DFT results

With GGA-PBEsol, we obtain for IrCu3 in Pmmm (remark: without LO-TO splitting) a highest zone-center phonon frequency of 241 cm-1.
With rMS-RPBEl, we obtain for La2InGa3Al4 in Amm2 a formation energy of -0.45 eV/atom.
With GGA-PBEsol, we obtain for VW2CN2 in C2 (at 10 GPa) a lowest optical phonon at the zone centre (negative if imaginary) of 232.9 cm⁻¹.
With GGA-PBEsol, we obtain for KTlGe2Br6 in R3 a calculated band gap of 1.06 eV.
With r²SCAN, we obtain for MgS2 in Pa-3 (biaxial ε∥ = +2%, (001) plane) a calculated smallest direct gap of 2.931 eV.
Calculations on Ga5AlP4As2 in P3m1 (+2% [11-20] uniaxial strain) with GGA-PBEsol yield a lowest optical phonon at the zone centre (negative if imaginary) of 40.87 cm⁻¹.
With GGA-PBEsol, we obtain for CaRu2P2 in I4/mmm (remark: without LO-TO splitting) a highest zone-center phonon frequency of 395 cm-1.
With PET-OMat-S (machine-learned potential), we obtain for TaRh in P21/m a volume of 16.1 Å³/atom.